Computed values

compound & system & functional & remark & result \\
\hline
TiCl$_4$(ads) on clean Rh(111) & coverage 1.01 per nm², intact & r2SCAN+rVV10 & this method missed its lab check & adsorption energy (negative if bound) -3.01 eV \\
CF$_2$ on an unpassivated Si(100) wafer surface, p(2×2) with buckled dimers & coverage 0.85 per nm², intact & r2SCAN+rVV10 & this method missed its lab check & adsorption energy (negative if bound) -2.61 eV \\
SiCl$_3$N(C(CH$_3$)(NCH(CH$_3$)$_2$))(CH(CH$_3$)$_2$) adsorbed on a NiSi$_2$(111) slab terminated by Si atoms & - & RPBE//rev-vdW-DF2 & the same calculation in rev-vdW-DF2 missed its lab check; a lower, chelated state may have been missed & adsorption energy E$_{ads}$ (negative = bound) 0.92 eV; formation energy relative to CH$_4$(g), NH$_3$(g), SiH$_4$(g), HCl(g) and H$_2$(g) 7.05 eV \\
adsorbed N$_2$H$_4$ on amorphous SiO$_2$ at an OH coverage of 4.1 groups per nm² & coverage 0.69 per nm², intact & RPBE-D3//r2SCAN+rVV10 & the same calculation in r2SCAN+rVV10 missed its lab check; one small patch, and a learned potential made the glass; the surface is metastable, as it has a lower form & adsorption energy (negative if bound) -1.07 eV \\
SiH$_3$Cl on Mo(321) & - & RPBE//rev-vdW-DF2 & the same calculation in rev-vdW-DF2 missed its lab check; some starts fell apart, so it may be short-lived & adsorption energy E$_{ads}$ (negative = bound) -1.43 eV; formation energy relative to SiH$_4$(g), HCl(g) and H$_2$(g) -2.11 eV \\
H$_2$S on fluorinated bixbyite In$_2$O$_3$(111) (3.4 bridging F/nm²) & coverage 0.56 per nm², intact & RPA@PBEsol//r2SCAN+rVV10 & not checked against measurements; at best metastable, as a reacted form is lower in r2SCAN+rVV10 & adsorption energy (negative if bound) -0.66 eV \\
HI on 2×1-reconstructed Si$_{0.5}$Ge$_{0.5}$(100) with both atoms of each dimer capped by one H & coverage 0.82 per nm², intact & r2SCAN+rVV10 & not checked against measurements; one random arrangement of the alloy & adsorption energy (negative if bound) -0.19 eV \\
BF$_3$ on Ir(211) & - & RPBE//rev-vdW-DF2 & the same calculation in rev-vdW-DF2 missed its lab check & adsorption energy E$_{ads}$ (negative = bound) 0.11 eV; formation energy relative to HF(g), BH$_3$(g) and H$_2$(g) -3.68 eV \\
HfCl$_4$ adsorbed on H-terminated 4H-SiC(000$\bar{1}$), with one H on each top C atom & coverage 1.02 per nm², intact & RPA+rSE@PBEsol//r2SCAN+rVV10 & not checked against measurements & adsorption energy (negative if bound) -0.37 eV \\
HCl on β-Si$_3$N$_4$(0001) with 6.0 Cl and 6.0 NH per nm² & coverage 0.67 per nm², intact & ωB97M-V//r2SCAN+rVV10 & not checked against measurements & adsorption energy (negative if bound) -0.16 eV \\
CH$_3$NH$_2$ on Cu(111) & - & rev-vdW-DF2 & this method missed its lab check & adsorption energy E$_{ads}$ (negative = bound) -0.83 eV; formation energy relative to CH$_4$(g), NH$_3$(g) and H$_2$(g) 0.21 eV \\
HCl* on the Ni-terminated δ-Ni$_2$Si(100) surface (axes b < a < c) & - & r2SCAN+rVV10//rev-vdW-DF2 & the same calculation in rev-vdW-DF2 missed its lab check; some starts fell apart, so it may be short-lived & adsorption energy E$_{ads}$ (negative = bound) -0.60 eV \\
EtOH adsorbed on Ge(100)-(2×1), with one H on each dimer atom & coverage 0.78 per nm², intact & RPBE-D3//r2SCAN+rVV10 & not checked against measurements & adsorption energy (negative if bound) -0.29 eV \\
NO/C49-TiSi$_2$(021) (Si-terminated, a < c < b) & - & optB88-vdW//rev-vdW-DF2 & the same calculation in rev-vdW-DF2 missed its lab check; the surface itself rearranges & adsorption energy E$_{ads}$ (negative = bound) -2.81 eV; formation energy relative to NH$_3$(g), H$_2$O(g) and H$_2$(g) 1.29 eV \\
SiH$_3$(NiPr$_2$) on hydroxyl-covered monoclinic HfO$_2$ ($\bar{1}$11) with μ1-OH, bridging OH and H$_2$O densities of 2.3, 2.3 and 2.3 nm⁻², respectively & coverage 0.76 per nm², intact & r2SCAN+rVV10 & not checked against measurements & adsorption energy (negative if bound) -0.80 eV \\
bis(N,N'-diisopropylacetamidinato)cobalt adsorbed on hydroxylated α-Al2O3(0001), with 15.3 bridging OH per nm² & coverage 0.73 per nm², intact & ωB97M-V//r2SCAN+rVV10 & not checked against measurements & adsorption energy (negative if bound) -1.41 eV \\